{"formula": "In4GaTe3Se2", "sg": "R-3m", "case": "(11-20) surface, 4.2 Å film", "xc": "HSE06", "calculated band gap [eV]": 0.0}